With r²SCAN+rVV10, we obtain for the band of the Hf-O stretch of OH bonded to Hf (mixed with the motion of the slab's own bonds; one mode per cell) at the reacting site after the step O-HfBr3* + H2O → O-HfBr2(OH)* + HBr (earlier: HfBr4 binds at O-H and loses Br as HBr) on hydroxylated (101) face of α-cristobalite SiO2 with 4.9 OH nm⁻² present as single silanols (1.6 nm² cell) (remark: such values missed their lab check in r2SCAN+rVV10; the product may have lower forms; less sure, as it couples to atoms that were held) a harmonic wavenumber of 738 cm-1 and a harmonic wavenumber with D in place of H of 706 cm-1. With DFT (PBEsol), we obtain for the band of the rock of BH2 bonded to Si and Sn (one mode per cell) at the reacting site after the step BH3(g) → BH2* + H* (at the two atoms of one dimer (bare Si and bare Sn)) on clean Si(001)-2×1 (2.4 nm² cell) (remark: the product may have lower forms) a harmonic wavenumber of 515 cm-1. With DFT (PBEsol), we obtain for the band of the antisymmetric Ru-C stretch of CH bonded to two C and Ru (one mode per cell) at the reacting site after the step O-H* + RuCp2 → O-Ru(C5H5)* + CpH on hydroxyl-terminated monoclinic HfO2(-111) with 2.3 terminal and 2.3 bridged OH per nm² (1.3 nm² cell) (remark: such values missed their lab check in r2SCAN+rVV10; the product may have lower forms; less sure, as it couples to atoms that were held) a harmonic wavenumber of 411 cm-1. Calculations on the band of the C-C stretch of CH3 bonded to C (mixed with the bend of CH bonded to two C and two Mo; C-C stretch of C bonded to three C and Mo; one mode per cell) at the reacting site after the step Pt(MeCp)Me3 → Pt(MeCp)Me2* + Me* on bare molybdenum (110) substrate (1.1 nm² cell) with DFT (PBEsol) (remark: such values missed their lab check in r2SCAN+rVV10; other bonds also changed, which the equation doesn't show; the product may have lower forms) yield a harmonic wavenumber of 1286 cm-1. With DFT (PBEsol), we obtain for the band of the symmetric Ru-O stretch of O bonded to In and three Ru (mixed with the O-In stretch of In bonded to two C and O; one mode per cell) at the reacting site after the step InMe3 → InMe2* + Me* on Ru(0001), with a quarter layer of O in hcp hollows (2×2) (1.0 nm² cell) (remark: such values missed their lab check in r2SCAN+rVV10; another conformer than in r2SCAN+rVV10; the product may have lower forms) a harmonic wavenumber of 535 cm-1. Calculations on the band of the antisymmetric N-H stretch of weakly hydrogen-bonded NH2 bonded to Si (one mode per cell) at the reacting site after the step N-H* + SiMe3(NMe2) → N-SiMe3* + HNMe2 on amorphous Si3N4 surface terminated with 4.3 NH2 and 4.3 NH groups per nm² (1.2 nm² cell) with rev-vdW-DF2 (remark: such values missed their lab check in r2SCAN+rVV10; one small patch, and a learned potential made the glass; the product may have lower forms) yield a harmonic wavenumber of 3418 cm-1. With DFT (r2SCAN), we obtain for the v_Ge–O_i pair in zinc blende Si0.5Ge0.5 (an ordered alloy, charge 0, C2v symmetry, local vibrational mode: the 5th highest of 5, in a phonon gap) (remark: its lab check passed, but had no case like this) a harmonic wavenumber of 255 cm-1. With r²SCAN+rVV10, we obtain for the band of the antisymmetric C-H stretch of CH3 bonded to Al (4 modes per cell) at the reacting site before the step O-H* + O-AlMe2* → (O)2AlMe* + CH4 (earlier: AlMe3 monomer binds at O-H and loses Me as CH4) on amorphous InGaZnO4 with 6.9 OH/nm² (1.2 nm² cell) (remark: such values missed their lab check in r2SCAN+rVV10; one small patch, and a learned potential made the glass; noisy force constants) a harmonic wavenumber (intensity-weighted mean) of 3060 cm-1, an anharmonic wavenumber (Morse estimate) of 2931 cm-1 and a harmonic wavenumber with D in place of H of 2260 cm-1. Calculations on the v_Al–H_i pair in theta-Al2O3 (charge 0, C1 symmetry, local vibrational mode: the only one, mainly a stretch of O-H) with DFT (r2SCAN) yield a harmonic wavenumber of 3710 cm-1, a harmonic wavenumber (D in place of the defect's H) of 2700 cm-1 and a harmonic wavenumber (¹⁸O in place of ¹⁶O at an O 0.97 Å from the defect's H) of 3698 cm-1. Calculations on the Li_Ga–Mn_Ga pair in wurtzite GaN (#186) (charge 0, Cs symmetry, local vibrational mode: the highest of 7, mostly of atoms other than the defect's Li) with DFT (r2SCAN) yield a harmonic wavenumber of 794 cm-1 and a harmonic wavenumber (¹⁵N in place of ¹⁴N at an N 2.21 Å from the defect's Li) of 778 cm-1. With PBEsol at r²SCAN's lattice, we obtain for the F_O–Si_Y pair in C-type Y2O3 (charge 0, C1 symmetry, local vibrational mode: the 2nd highest of 3) (remark: its lab check passed, but had no case like this) a harmonic wavenumber of 720 cm-1. With DFT (r2SCAN), we obtain for Y on La's site next to interstitial O in hexagonal La2O3 (P-3m1) (charge +2, at a 4-fold site of O, C1 symmetry, local vibrational mode: the highest of 2) (remark: its lab check passed, but had no case like this; the structure may be metastable in r2SCAN) a harmonic wavenumber of 919 cm-1 and a harmonic wavenumber (¹⁸O in place of ¹⁶O at both of the defect's O) of 893 cm-1. Calculations on the band of the Si-O stretch of OH bonded to Si (the higher in wavenumber of 2 such; one mode per cell) at the reacting site before the step O-H* + HfCl4 → O-HfCl3* + HCl on 4H-SiC(0001) with 1 ML of OH atop the surface Si atoms (1.0 nm² cell) with rev-vdW-DF2 (remark: an idealized termination) yield a harmonic wavenumber of 903 cm-1.